First-principles data

Q: What does rev-vdW-DF2 give for atomic Cl on the Cu(100) surface (1.7 Cl atoms/nm², most stable site) (remark: this method missed its lab check on pure metals)?
A: The binding energy of Cl with respect to gaseous HCl less half a H2 molecule, negative if exothermic is -1.29 eV.

Task: estimate the r²SCAN+rVV10 result for one H2O molecule on free-standing graphene with a trivacancy (remark: r2SCAN+rVV10 missed its lab check on the few such cases measured; the molecule can also react with the sheet).
Answer: physisorption energy (negative if bound) -0.202 eV